formula & symmetry & case & method & remark & energy of substitution [eV] \\
\hline
HfTi5N5 & C2/m & W substituting for Hf, 1 in 4 & vdW-DF-C09 & doubtful: it includes the strain energy of another functional's geometry & 3.25 \\
PdSe$_2$ & Pa-3 & palladium-site vanadium, 1 in 8 & r2SCAN+SOC & doubtful: it includes the strain energy of another functional's geometry & -0.86 \\
NH$_4$At & P-43m & point defect As$_{N}$, 1 in 8 & DFT (LDA) & doubtful: it includes the strain energy of another functional's geometry & 3.95 \\
HfSe$_3$ & P2$_1$/m & point defect Rh$_{Se}$ (site 1 of 3), 1 in 24 & rVV10 & - & 1.54 \\